DFT results

Crystal & Symmetry & Case & Theory & Remark & Result \\
\hline
TiRuRhGe & #216 & - & HSE12 & doubtful: the cell is unstable against strain in DFT & c$_{11}$ -175.7 GPa; c$_{12}$ 456.5 GPa; c$_{44}$ 94.02 GPa \\
Ru$_{3}$P$_{2}$ & #164 & - & optB86b-vdW & - & atomic volume 13.8 A^3/atom \\
AgZnVO$_{4}$ & #82 & - & HSE06 & - & formation energy per atom -1.72 eV atom⁻¹ \\
Ni3Cu2 & R-3m & at 8 GPa & r2SCAN+rVV10 & - & magnetic moment per atom 0.30 μ_B/atom \\